PF3 on Rh(111) in the presence of 3.0 nm⁻² of preadsorbed PF3, slab area 1.01 × 10⁻¹⁴ cm² per cell by rev-vdW-DF2 → shortest bond from adsorbate P to surface Rh 2.14 Å, F-P bond length within the adsorbate 1.58 Å